## alpha-cristobalite SiO₂ (101) surface bearing 4.9 F per square nanometre, ligand transfer F* + SnCl2 → Cl* + SnFCl, which hands Cl to a top Si atom (originally bonded to 3 O and 1 F), simulation cell with a 1.63 nm² cross-section parallel to the surface
transition-state theory on r2SCAN+rVV10 results
remark: this method missed its lab check on barriers; a lower path may exist
log10 of the rate of passing over the activation barrier in s⁻¹ per available site, gas reactant at 1 Torr, 150 °C: -8.1
log10 of the rate of passing over the activation barrier in s⁻¹ per available site, gas reactant at 1 Torr, 250 °C: -6.4
log10 of the rate of passing over the activation barrier in s⁻¹ per available site, gas reactant at 1 Torr, 350 °C: -5.2
log10 of the rate constant (s⁻¹) from the adsorbed state at 150 °C: -2.5
log10 of the rate constant (s⁻¹) from the adsorbed state at 250 °C: 0.3
log10 of the rate constant (s⁻¹) from the adsorbed state at 350 °C: 2.2

## Si(111):H (1 H per top Si), etch step I2(g) → I (on a further Si) + I (on a further Si), with the surface's Si-Si parted, and Si-H formed (the first reaction of I2 near the Si-Si back bond of (*Si)3SiI), computational cell spanning 1.15 nm² in the surface plane
transition-state theory on r2SCAN+rVV10 results
remark: this method missed its lab check on barriers; another bond may react more easily
log₁₀[r(1 Torr, 25 °C)/s⁻¹] for reaction from the gas phase (r per free site): -9.4
log₁₀[r(1 Torr, 250 °C)/s⁻¹] for reaction from the gas phase (r per free site): -4.3
log₁₀[r(1 Torr, 600 °C)/s⁻¹] for reaction from the gas phase (r per free site): -1.5
log10 of the rate constant in s⁻¹ for reaction from the adsorbed state at 25 °C: -4.1
log10 of the rate constant in s⁻¹ for reaction from the adsorbed state at 250 °C: 3.2
log10 of the rate constant in s⁻¹ for reaction from the adsorbed state at 600 °C: 7.1